PBEsol gives tetragonal La3 Sb2 Y1 (#115) an atomic volume of 31 A^3/atom.
r2SCAN predicts that monoclinic Li1 O7 P2 Sb1 (#4) has an atomic volume of 14 A^3/atom.